Relaxed structures from a DFT study of these cases:
- H2 adsorbed on amorphous Ta2O5 with 4.7 OH per nm², carrying the product of O-H* + Ru(cymene)(chd) → O-Ru(cymene)(chd·H)*
- the reaction Ru(cymene)(chd·H)* + H2 → RuH(cymene)* + chd·H2 on amorphous Ta2O5 with 4.7 OH per nm², carrying the product of O-H* + Ru(cymene)(chd) → O-Ru(cymene)(chd·H)*
- the reaction Ru(cymene)(chd·H)* + H2 → RuH(cymene)(chd·H)* + H* (with that H on an atom that held the fragment) on amorphous Ta2O5 with 4.7 OH per nm², carrying the product of O-H* + Ru(cymene)(chd) → O-Ru(cymene)(chd·H)*
- the reaction Ru(cymene)(chd·H)* + H2 → Ru(chd·H)(H2)* + cymene (with the co-reactant's H-H bond parted) on amorphous Ta2O5 with 4.7 OH per nm², carrying the product of O-H* + Ru(cymene)(chd) → O-Ru(cymene)(chd·H)*

They can include metastable forms and reference structures, such as a clean host or a free molecule. Learned potentials proposed many of the starting structures, and made any amorphous part.

A slab (C10H26O66RuTa24), relaxed in r2SCAN+rVV10 with the first 49 atoms held:
127
Lattice="11.1278 0 0 -0.443 11.4116 0 0 0 30" pbc="T T F"
H 3.724 9.519 6
H 2.882 7.387 6.176
O 2.842 9.295 6.318
O 2.924 6.495 6.567
H 0.595 9.244 6.573
H 1.854 0.684 7.546
O 0.745 9.534 7.479
H 6.773 5.905 7.679
O 9.882 7.999 7.74
O 7.698 6.181 7.752
O 4.599 10.292 7.785
O 2.536 0.328 8.125
O 4.84 5.154 8.054
Ta 2.679 9.712 8.248
Ta 3.183 6.081 8.387
O 7.596 0.341 8.471
O 9.711 10.951 8.577
H 5.228 4.592 8.747
O 1.61 5.16 8.701
O 10.525 2.332 8.774
O 10.202 5.142 8.752
Ta 9.133 6.652 8.841
O 3.209 7.957 8.753
Ta 5.841 0.005 9.033
O 1.934 2.64 8.963
Ta 10.502 9.309 9.037
O 4.866 1.625 9.154
Ta 9.224 1.087 9.33
Ta 0.372 3.85 9.551
O 7.918 2.576 9.663
O 1.227 9.526 9.707
Ta 3.028 1.444 9.814
O 8.508 8.423 9.819
O 3.427 10.754 9.916
O -0.254 7.551 10.128
O 3.652 5.792 10.381
O 8.093 5.994 10.474
O 5.946 4.169 10.618
O 5.814 10.594 10.649
Ta 7.89 4.029 10.814
O 9.86 3.814 10.904
O 9.649 0.663 11.041
O 5.704 8.032 10.97
O 10.435 9.963 11.014
O 1.763 1.004 11.234
O 3.557 2.826 11.165
O 1.224 3.877 11.188
Ta 7.494 7.897 11.373
O 2.809 8.551 11.393
Ta 4.362 9.511 11.544
Ta 4.311 4.604 11.562
Ta 0.798 8.394 11.58
Ta -0.207 11.379 12.224
O 1.287 6.836 12.536
O 7.64 9.414 12.484
O 3.817 11.192 12.492
O -0.038 2.009 12.584
O 8.006 3.518 12.586
Ta 1.941 2.731 12.721
O 10.163 8.072 12.68
O 1.007 9.971 12.726
O 5.386 5.439 12.923
Ta 10.036 3.595 12.954
O 2.907 4.641 12.969
O 9.944 5.423 13.026
O 7.67 6.829 13.022
O 4.813 8.935 13.279
O 3.597 2.325 13.657
O 9.716 11.009 13.672
O 1.682 0.878 13.784
O 0.761 3.921 13.81
Ta 3.553 0.422 14.048
Ta 9.631 7.051 14.105
O 7.417 0.31 14.172
Ta 1.749 5.813 14.185
Ta 8.125 10.198 14.168
Ta 6.508 5.876 14.351
O 2.991 7.224 14.647
O 9.389 3.129 14.754
O 0.116 6.674 14.949
O 8.693 8.533 14.994
O 3.048 10.129 15.025
Ta 4.168 8.605 15.069
O 8.366 5.682 15.174
O 4.973 0.874 15.342
O 5.625 7.117 15.318
O 6.371 4.258 15.367
O 6.102 9.692 15.361
O 2.104 5.01 15.829
Ta 6.687 0.465 15.975
H 0.065 1.184 15.99
Ta 8.161 3.797 15.956
H 6.436 9.173 16.104
O 8.196 10.955 16.16
H 2.603 1.237 16.472
O 7.403 2.122 16.545
H 8.426 10.36 16.878
O 4.226 8.699 17.047
C -0.033 1.129 17.076
C 2.371 1.882 17.31
H 4.982 4.808 17.321
H 0.083 0.076 17.355
H 10.091 1.446 17.355
H 4.33 2.731 17.381
Ru 1.515 3.995 17.365
H 4.521 7.913 17.517
O 8.955 4.292 17.588
H 0.38 5.155 17.577
O 5.717 11.084 17.628
H 9.891 4.588 17.654
H 3.793 6.05 17.652
H 5.157 10.287 17.679
C 1.013 1.941 17.766
C 3.346 2.712 17.834
C 4.589 5.454 18.106
H 5.403 6.106 18.438
C 2.988 3.668 18.85
C 0.719 2.701 18.929
H 10.831 2.73 19.303
C 4.027 4.676 19.299
C 1.696 3.567 19.461
H 4.844 4.077 19.726
H 2.693 6.237 19.996
H 1.419 4.259 20.242
C 3.529 5.64 20.369
H 4.33 6.327 20.644
H 3.212 5.124 21.276

A slab (C6H22O66RuTa24), relaxed in r2SCAN+rVV10 with the first 49 atoms held:
119
Lattice="11.1278 0 0 -0.443 11.4116 0 0 0 30" pbc="T T F"
H 3.724 9.519 6
H 2.882 7.387 6.176
O 2.842 9.295 6.318
O 2.924 6.495 6.567
H 0.595 9.244 6.573
H 1.854 0.684 7.546
O 0.745 9.534 7.479
H 6.773 5.905 7.679
O 9.882 7.999 7.74
O 7.698 6.181 7.752
O 4.599 10.292 7.785
O 2.536 0.328 8.125
O 4.84 5.154 8.054
Ta 2.679 9.712 8.248
Ta 3.183 6.081 8.387
O 7.596 0.341 8.471
O 9.711 10.951 8.577
H 5.228 4.592 8.747
O 1.61 5.16 8.701
O 10.525 2.332 8.774
O 10.202 5.142 8.752
Ta 9.133 6.652 8.841
O 3.209 7.957 8.753
Ta 5.841 0.005 9.033
O 1.934 2.64 8.963
Ta 10.502 9.309 9.037
O 4.866 1.625 9.154
Ta 9.224 1.087 9.33
Ta 0.372 3.85 9.551
O 7.918 2.576 9.663
O 1.227 9.526 9.707
Ta 3.028 1.444 9.814
O 8.508 8.423 9.819
O 3.427 10.754 9.916
O -0.254 7.551 10.128
O 3.652 5.792 10.381
O 8.093 5.994 10.474
O 5.946 4.169 10.618
O 5.814 10.594 10.649
Ta 7.89 4.029 10.814
O 9.86 3.814 10.904
O 9.649 0.663 11.041
O 5.704 8.032 10.97
O 10.435 9.963 11.014
O 1.763 1.004 11.234
O 3.557 2.826 11.165
O 1.224 3.877 11.188
Ta 7.494 7.897 11.373
O 2.809 8.551 11.393
Ta 4.364 9.512 11.547
Ta 4.315 4.604 11.56
Ta 0.794 8.412 11.575
Ta -0.222 11.385 12.235
O 7.629 9.411 12.485
O 3.795 11.161 12.524
O -0.039 2.011 12.574
O 8.01 3.539 12.592
O 1.264 6.855 12.568
O 10.137 8.069 12.649
Ta 1.951 2.705 12.719
O 0.992 9.966 12.736
O 5.389 5.446 12.907
Ta 10.039 3.589 12.96
O 2.923 4.621 12.995
O 10 5.419 13.04
O 7.68 6.811 13.007
O 4.842 8.922 13.269
O 3.594 2.278 13.647
O 9.688 11.011 13.659
O 1.657 0.86 13.779
O 0.784 3.899 13.827
Ta 3.517 0.38 14.082
Ta 1.719 5.779 14.149
Ta 9.615 7.06 14.084
O 7.364 0.294 14.172
Ta 8.095 10.206 14.171
Ta 6.523 5.852 14.34
O 3.029 7.166 14.572
O 9.383 3.107 14.742
O 0.091 6.747 14.983
Ta 4.179 8.55 15.04
O 8.674 8.531 14.975
O 3.036 10.059 15.024
O 8.376 5.666 15.16
O 6.376 4.229 15.331
O 5.656 7.096 15.312
O 4.929 0.825 15.372
O 6.097 9.673 15.374
Ta 8.144 3.759 15.947
O 1.921 5.216 15.922
Ta 6.652 0.442 15.99
H 6.437 9.153 16.114
O 8.187 10.974 16.147
O 7.385 2.099 16.532
H 1.26 8.249 16.568
H 10.417 9.586 16.948
H 8.454 10.429 16.892
H 9.641 7.319 16.953
O 4.22 8.578 17.027
H 4.572 7.778 17.432
Ru 1.123 5.931 17.535
O 8.908 4.289 17.579
C 1.111 8.648 17.592
H 1.74 9.542 17.607
O 5.728 11.039 17.645
H 9.799 4.658 17.72
H 5.181 10.239 17.713
C 10.762 8.981 17.79
C 9.906 7.722 17.933
H 0.794 4.621 18.295
H 2.277 5.347 18.368
H 8.943 7.969 18.4
C 1.604 7.661 18.617
H 10.667 9.584 18.698
C 10.583 6.665 18.774
H 2.624 7.768 18.967
H 9.923 5.951 19.258
C 0.686 6.92 19.402
H 1 6.402 20.298

A molecule (C10H14), relaxed in r2SCAN+rVV10:
24
C10H14
C 2.656 -0.283 1.127
C 1.918 0.615 0.132
C 1.924 2.069 0.608
C 0.511 0.125 -0.126
C -0.428 0.042 0.904
C -1.72 -0.398 0.661
C -2.126 -0.776 -0.62
C -3.518 -1.278 -0.871
C -1.19 -0.691 -1.648
C 0.105 -0.251 -1.403
H 2.167 -0.267 2.104
H 3.684 0.058 1.264
H 2.68 -1.318 0.783
H 2.453 0.57 -0.822
H 1.416 2.719 -0.107
H 1.413 2.165 1.568
H 2.947 2.429 0.736
H -0.149 0.33 1.912
H -2.431 -0.449 1.479
H -3.786 -1.193 -1.924
H -4.252 -0.722 -0.286
H -3.611 -2.331 -0.591
H -1.479 -0.973 -2.655
H 0.814 -0.192 -2.223

A slab (C6H22O66RuTa24), relaxed in r2SCAN+rVV10 with the first 49 atoms held:
119
Lattice="11.1278 0 0 -0.443 11.4116 0 0 0 30" pbc="T T F"
H 3.724 9.519 6
H 2.882 7.387 6.176
O 2.842 9.295 6.318
O 2.924 6.495 6.567
H 0.595 9.244 6.573
H 1.854 0.684 7.546
O 0.745 9.534 7.479
H 6.773 5.905 7.679
O 9.882 7.999 7.74
O 7.698 6.181 7.752
O 4.599 10.292 7.785
O 2.536 0.328 8.125
O 4.84 5.154 8.054
Ta 2.679 9.712 8.248
Ta 3.183 6.081 8.387
O 7.596 0.341 8.471
O 9.711 10.951 8.577
H 5.228 4.592 8.747
O 1.61 5.16 8.701
O 10.525 2.332 8.774
O 10.202 5.142 8.752
Ta 9.133 6.652 8.841
O 3.209 7.957 8.753
Ta 5.841 0.005 9.033
O 1.934 2.64 8.963
Ta 10.502 9.309 9.037
O 4.866 1.625 9.154
Ta 9.224 1.087 9.33
Ta 0.372 3.85 9.551
O 7.918 2.576 9.663
O 1.227 9.526 9.707
Ta 3.028 1.444 9.814
O 8.508 8.423 9.819
O 3.427 10.754 9.916
O -0.254 7.551 10.128
O 3.652 5.792 10.381
O 8.093 5.994 10.474
O 5.946 4.169 10.618
O 5.814 10.594 10.649
Ta 7.89 4.029 10.814
O 9.86 3.814 10.904
O 9.649 0.663 11.041
O 5.704 8.032 10.97
O 10.435 9.963 11.014
O 1.763 1.004 11.234
O 3.557 2.826 11.165
O 1.224 3.877 11.188
Ta 7.494 7.897 11.373
O 2.809 8.551 11.393
Ta 4.361 9.519 11.545
Ta 4.313 4.605 11.554
Ta 0.801 8.403 11.574
Ta -0.217 11.382 12.232
O 1.27 6.836 12.536
O 7.641 9.401 12.495
O 3.785 11.175 12.509
O -0.043 2.013 12.577
O 7.998 3.515 12.587
Ta 1.943 2.714 12.718
O 10.149 8.065 12.672
O 0.995 9.964 12.733
O 5.373 5.497 12.881
Ta 10.019 3.575 12.981
O 2.923 4.619 12.984
O 9.945 5.406 13.048
O 7.679 6.816 13.019
O 4.851 8.954 13.27
O 3.586 2.29 13.653
O 9.695 11.006 13.663
O 1.652 0.864 13.774
O 0.774 3.914 13.827
Ta 3.511 0.391 14.07
Ta 1.73 5.778 14.147
Ta 9.616 7.049 14.091
O 7.374 0.273 14.176
Ta 8.114 10.192 14.185
Ta 6.499 5.871 14.322
O 3.001 7.229 14.527
O 9.375 3.11 14.763
O 0.104 6.694 14.946
O 8.691 8.521 15.003
Ta 4.161 8.573 15.033
O 3.023 10.087 15.026
O 6.331 4.185 15.223
O 8.333 5.665 15.204
O 5.615 7.087 15.31
O 4.938 0.826 15.36
O 6.099 9.661 15.39
Ta 8.061 3.765 15.91
O 2.095 5.228 15.89
Ta 6.646 0.419 15.984
H 6.421 9.138 16.136
O 8.196 10.965 16.159
O 7.372 2.088 16.525
H 1.295 8.029 16.753
H 8.456 10.403 16.894
O 4.185 8.587 17.019
H 10.127 6.557 17.109
H 10.211 8.943 17.167
H 4.408 7.744 17.431
O 8.631 4.305 17.647
O 5.72 11.033 17.649
Ru 1.671 5.899 17.661
H 1.514 9.462 17.692
H 5.175 10.231 17.724
C 1.096 8.455 17.767
C 10.715 8.44 17.996
C 10.217 7.001 18.109
H 1.752 4.497 18.307
H 3.039 5.625 18.323
H 8.604 3.689 18.384
H 9.201 6.955 18.517
C 1.825 7.656 18.813
H 10.491 8.985 18.918
C 0 6.145 18.958
H 2.788 8.018 19.15
H 10.692 5.245 19.377
C 1.134 6.699 19.593
H 1.585 6.255 20.471

A slab (C16H36O66RuTa24), relaxed in r2SCAN+rVV10 with the first 49 atoms held:
143
Lattice="11.1278 0 0 -0.443 11.4116 0 0 0 30" pbc="T T F"
H 3.724 9.519 6
H 2.882 7.387 6.176
O 2.842 9.295 6.318
O 2.924 6.495 6.567
H 0.595 9.244 6.573
H 1.854 0.684 7.546
O 0.745 9.534 7.479
H 6.773 5.905 7.679
O 9.882 7.999 7.74
O 7.698 6.181 7.752
O 4.599 10.292 7.785
O 2.536 0.328 8.125
O 4.84 5.154 8.054
Ta 2.679 9.712 8.248
Ta 3.183 6.081 8.387
O 7.596 0.341 8.471
O 9.711 10.951 8.577
H 5.228 4.592 8.747
O 1.61 5.16 8.701
O 10.525 2.332 8.774
O 10.202 5.142 8.752
Ta 9.133 6.652 8.841
O 3.209 7.957 8.753
Ta 5.841 0.005 9.033
O 1.934 2.64 8.963
Ta 10.502 9.309 9.037
O 4.866 1.625 9.154
Ta 9.224 1.087 9.33
Ta 0.372 3.85 9.551
O 7.918 2.576 9.663
O 1.227 9.526 9.707
Ta 3.028 1.444 9.814
O 8.508 8.423 9.819
O 3.427 10.754 9.916
O -0.254 7.551 10.128
O 3.652 5.792 10.381
O 8.093 5.994 10.474
O 5.946 4.169 10.618
O 5.814 10.594 10.649
Ta 7.89 4.029 10.814
O 9.86 3.814 10.904
O 9.649 0.663 11.041
O 5.704 8.032 10.97
O 10.435 9.963 11.014
O 1.763 1.004 11.234
O 3.557 2.826 11.165
O 1.224 3.877 11.188
Ta 7.494 7.897 11.373
O 2.809 8.551 11.393
Ta 4.361 9.507 11.537
Ta 4.299 4.611 11.567
Ta 0.8 8.371 11.587
Ta -0.209 11.37 12.225
O 7.624 9.405 12.489
O 3.782 11.154 12.512
O -0.03 2.012 12.568
O 8.008 3.53 12.594
O 1.265 6.842 12.553
O 10.087 8.061 12.623
Ta 1.951 2.719 12.715
O 0.99 9.949 12.744
O 5.365 5.518 12.876
Ta 10.037 3.573 12.965
O 2.923 4.612 13.014
O 7.672 6.807 13.012
O 9.976 5.401 13.067
O 4.839 8.921 13.271
O 3.582 2.261 13.674
O 9.701 11.013 13.662
O 1.641 0.853 13.786
O 0.782 3.892 13.841
Ta 3.491 0.349 14.068
Ta 9.602 7.063 14.068
O 7.385 0.282 14.156
Ta 8.119 10.195 14.168
Ta 1.696 5.784 14.263
Ta 6.506 5.859 14.309
O 3.042 7.167 14.593
O 9.4 3.077 14.751
O 0.104 6.811 14.906
O 8.682 8.522 14.997
Ta 4.188 8.55 15.035
O 3.029 10.047 15.035
O 6.322 4.149 15.168
O 8.333 5.637 15.189
O 4.928 0.789 15.348
O 5.644 7.064 15.332
O 6.136 9.652 15.34
H 1.907 2.333 15.798
Ta 8.053 3.714 15.864
Ta 6.645 0.388 15.96
O 1.873 5.219 15.978
H 6.453 9.131 16.091
O 8.207 10.965 16.15
H 4.196 3.217 16.166
O 7.349 2.058 16.503
H 10.874 1.659 16.564
C 2.251 2.497 16.812
H 1.907 7.401 16.793
H 10.522 6.102 16.863
H 8.438 10.367 16.866
C 3.559 3.04 17.026
O 4.348 8.647 17.026
H -0.222 8.433 17.273
H 4.684 7.842 17.433
H 7.712 8.007 17.366
C 0.023 1.613 17.618
H 5.924 3.759 17.606
O 8.574 4.224 17.611
O 5.726 10.996 17.625
H 9.025 5.069 17.74
H 5.191 10.176 17.663
C 1.681 7.591 17.84
H 0.071 0.556 17.9
C 1.349 2.259 17.856
Ru 1.991 4.445 17.91
C 10.597 6.393 17.911
C 0.177 7.738 18.017
H 7.364 8.297 17.962
H 2.179 8.529 18.09
H 10.363 2.081 18.211
C 4.008 3.364 18.311
H 9.577 6.537 18.306
H 5.189 5.921 18.42
C 5.43 3.78 18.576
C 0.171 5.327 18.727
C 2.24 6.502 18.736
H -0.022 8.157 19.01
H 5.995 1.737 19.094
C 1.752 2.723 19.147
C 5.572 5.191 19.136
H 10.655 4.57 19.17
H 3.205 6.699 19.191
H 6.625 5.406 19.326
C 3.052 3.266 19.364
C 6.111 2.75 19.481
H 7.177 2.973 19.546
C 1.334 5.692 19.467
H 1.053 2.663 19.975
H 5.027 5.313 20.075
H 3.322 3.596 20.362
H 1.568 5.28 20.443
H 5.69 2.784 20.489

A slab (C16H36O66RuTa24), relaxed in r2SCAN+rVV10 with the first 49 atoms held:
143
Lattice="11.1278 0 0 -0.443 11.4116 0 0 0 30" pbc="T T F"
H 3.724 9.519 6
H 2.882 7.387 6.176
O 2.842 9.295 6.318
O 2.924 6.495 6.567
H 0.595 9.244 6.573
H 1.854 0.684 7.546
O 0.745 9.534 7.479
H 6.773 5.905 7.679
O 9.882 7.999 7.74
O 7.698 6.181 7.752
O 4.599 10.292 7.785
O 2.536 0.328 8.125
O 4.84 5.154 8.054
Ta 2.679 9.712 8.248
Ta 3.183 6.081 8.387
O 7.596 0.341 8.471
O 9.711 10.951 8.577
H 5.228 4.592 8.747
O 1.61 5.16 8.701
O 10.525 2.332 8.774
O 10.202 5.142 8.752
Ta 9.133 6.652 8.841
O 3.209 7.957 8.753
Ta 5.841 0.005 9.033
O 1.934 2.64 8.963
Ta 10.502 9.309 9.037
O 4.866 1.625 9.154
Ta 9.224 1.087 9.33
Ta 0.372 3.85 9.551
O 7.918 2.576 9.663
O 1.227 9.526 9.707
Ta 3.028 1.444 9.814
O 8.508 8.423 9.819
O 3.427 10.754 9.916
O -0.254 7.551 10.128
O 3.652 5.792 10.381
O 8.093 5.994 10.474
O 5.946 4.169 10.618
O 5.814 10.594 10.649
Ta 7.89 4.029 10.814
O 9.86 3.814 10.904
O 9.649 0.663 11.041
O 5.704 8.032 10.97
O 10.435 9.963 11.014
O 1.763 1.004 11.234
O 3.557 2.826 11.165
O 1.224 3.877 11.188
Ta 7.494 7.897 11.373
O 2.809 8.551 11.393
Ta 4.36 9.507 11.537
Ta 4.299 4.61 11.567
Ta 0.8 8.37 11.588
Ta -0.209 11.37 12.225
O 7.625 9.404 12.49
O 3.783 11.155 12.51
O -0.031 2.012 12.568
O 8.008 3.53 12.594
O 1.266 6.843 12.555
O 10.09 8.062 12.625
Ta 1.951 2.719 12.716
O 0.991 9.949 12.744
O 5.366 5.517 12.875
Ta 10.036 3.572 12.965
O 2.923 4.613 13.014
O 7.674 6.807 13.012
O 9.975 5.401 13.066
O 4.838 8.923 13.271
O 3.581 2.262 13.674
O 9.701 11.012 13.662
O 1.641 0.854 13.786
O 0.782 3.893 13.842
Ta 3.492 0.349 14.067
Ta 9.602 7.062 14.068
O 7.384 0.279 14.157
Ta 8.12 10.194 14.17
Ta 1.696 5.783 14.265
Ta 6.507 5.859 14.308
O 3.041 7.169 14.595
O 9.399 3.077 14.751
O 0.103 6.806 14.907
Ta 4.189 8.55 15.036
O 8.682 8.521 14.998
O 3.03 10.049 15.032
O 6.321 4.149 15.168
O 8.333 5.636 15.189
O 4.928 0.791 15.348
O 5.643 7.063 15.329
O 6.133 9.651 15.344
H 1.923 2.338 15.791
Ta 8.052 3.713 15.864
Ta 6.643 0.386 15.961
O 1.878 5.218 15.979
H 6.448 9.13 16.096
H 4.21 3.222 16.173
O 8.206 10.963 16.151
H 10.884 1.666 16.545
O 7.349 2.056 16.504
C 2.262 2.497 16.807
H 1.913 7.402 16.806
H 10.525 6.102 16.862
H 8.437 10.367 16.869
C 3.569 3.042 17.029
O 4.347 8.647 17.027
H -0.217 8.431 17.284
H 4.626 7.826 17.444
H 7.74 8.018 17.352
C 0.031 1.609 17.599
H 5.929 3.769 17.622
O 8.571 4.224 17.611
O 5.723 10.997 17.626
H 9.017 5.071 17.741
H 5.195 10.173 17.668
C 1.357 2.253 17.846
H 0.078 0.55 17.869
Ru 1.995 4.441 17.911
C 10.599 6.388 17.912
C 1.684 7.586 17.854
H 7.356 8.267 17.944
C 0.179 7.732 18.026
H 2.18 8.525 18.11
H 10.369 2.071 18.194
C 4.011 3.361 18.317
H 9.579 6.532 18.307
H 5.195 5.92 18.469
C 5.433 3.775 18.591
C 0.17 5.318 18.724
C 2.24 6.492 18.746
H -0.023 8.146 19.021
H 5.996 1.724 19.082
C 1.753 2.714 19.14
H 10.653 4.559 19.161
C 5.573 5.177 19.173
H 3.202 6.688 19.208
C 3.051 3.257 19.366
H 6.626 5.388 19.37
C 6.112 2.732 19.483
C 1.33 5.68 19.47
H 7.178 2.953 19.553
H 1.05 2.651 19.964
H 5.025 5.284 20.113
H 3.315 3.583 20.366
H 1.56 5.264 20.446
H 5.688 2.752 20.491

A slab (C16H34O66RuTa24), relaxed in r2SCAN+rVV10 with the first 49 atoms held:
141
Lattice="11.1278 0 0 -0.443 11.4116 0 0 0 30" pbc="T T F"
H 3.724 9.519 6
H 2.882 7.387 6.176
O 2.842 9.295 6.318
O 2.924 6.495 6.567
H 0.595 9.244 6.573
H 1.854 0.684 7.546
O 0.745 9.534 7.479
H 6.773 5.905 7.679
O 9.882 7.999 7.74
O 7.698 6.181 7.752
O 4.599 10.292 7.785
O 2.536 0.328 8.125
O 4.84 5.154 8.054
Ta 2.679 9.712 8.248
Ta 3.183 6.081 8.387
O 7.596 0.341 8.471
O 9.711 10.951 8.577
H 5.228 4.592 8.747
O 1.61 5.16 8.701
O 10.525 2.332 8.774
O 10.202 5.142 8.752
Ta 9.133 6.652 8.841
O 3.209 7.957 8.753
Ta 5.841 0.005 9.033
O 1.934 2.64 8.963
Ta 10.502 9.309 9.037
O 4.866 1.625 9.154
Ta 9.224 1.087 9.33
Ta 0.372 3.85 9.551
O 7.918 2.576 9.663
O 1.227 9.526 9.707
Ta 3.028 1.444 9.814
O 8.508 8.423 9.819
O 3.427 10.754 9.916
O -0.254 7.551 10.128
O 3.652 5.792 10.381
O 8.093 5.994 10.474
O 5.946 4.169 10.618
O 5.814 10.594 10.649
Ta 7.89 4.029 10.814
O 9.86 3.814 10.904
O 9.649 0.663 11.041
O 5.704 8.032 10.97
O 10.435 9.963 11.014
O 1.763 1.004 11.234
O 3.557 2.826 11.165
O 1.224 3.877 11.188
Ta 7.494 7.897 11.373
O 2.809 8.551 11.393
Ta 4.36 9.507 11.537
Ta 4.299 4.611 11.567
Ta 0.8 8.37 11.588
Ta -0.209 11.37 12.224
O 7.625 9.406 12.488
O 3.783 11.154 12.512
O -0.03 2.012 12.568
O 8.008 3.53 12.594
O 1.266 6.843 12.555
O 10.086 8.061 12.624
Ta 1.951 2.719 12.716
O 0.99 9.949 12.744
O 5.364 5.519 12.875
Ta 10.036 3.573 12.966
O 2.922 4.612 13.015
O 7.671 6.808 13.012
O 9.976 5.401 13.068
O 4.838 8.92 13.271
O 3.582 2.261 13.675
O 9.702 11.013 13.661
O 1.642 0.853 13.786
O 0.782 3.892 13.842
Ta 3.492 0.349 14.068
Ta 9.6 7.063 14.069
O 7.383 0.279 14.157
Ta 8.12 10.194 14.167
Ta 1.694 5.782 14.265
Ta 6.505 5.859 14.309
O 3.041 7.165 14.597
O 9.399 3.076 14.751
O 0.103 6.811 14.905
Ta 4.187 8.548 15.035
O 8.681 8.523 14.999
O 3.029 10.046 15.033
O 6.318 4.148 15.167
O 8.333 5.632 15.184
O 5.644 7.063 15.335
O 6.139 9.648 15.34
O 4.928 0.787 15.351
H 1.871 2.323 15.8
Ta 8.049 3.712 15.861
Ta 6.645 0.385 15.961
O 1.869 5.218 15.98
H 6.459 9.117 16.082
O 8.21 10.968 16.148
H 4.165 3.2 16.167
O 7.348 2.055 16.504
H 10.839 1.649 16.571
C 2.217 2.488 16.814
H 1.918 7.394 16.808
H 10.519 6.115 16.853
H 8.455 10.378 16.866
C 3.528 3.025 17.027
O 4.349 8.65 17.026
H -0.206 8.441 17.271
H 4.644 7.835 17.444
C -0.012 1.611 17.625
H 5.897 3.737 17.602
O 8.561 4.228 17.609
O 5.729 10.992 17.625
H 9.006 5.076 17.735
H 5.198 10.17 17.667
H 0.032 0.556 17.916
C 1.317 2.253 17.859
Ru 1.968 4.437 17.912
C 10.588 6.403 17.902
C 1.684 7.582 17.854
C 0.18 7.742 18.018
H 2.187 8.516 18.111
H 10.329 2.087 18.214
C 3.981 3.346 18.311
H 9.564 6.557 18.287
H 5.161 5.899 18.428
C 5.405 3.757 18.573
C 0.146 5.328 18.721
C 2.225 6.485 18.75
H -0.024 8.16 19.01
H 5.968 1.712 19.087
C 1.722 2.717 19.149
C 5.551 5.166 19.137
H 10.621 4.574 19.155
H 3.188 6.671 19.216
H 6.607 5.38 19.318
C 3.025 3.255 19.365
C 6.086 2.724 19.475
H 7.153 2.945 19.539
C 1.306 5.681 19.471
H 1.024 2.66 19.978
H 5.016 5.284 20.082
H 3.297 3.583 20.363
H 1.529 5.261 20.447
H 5.666 2.757 20.484
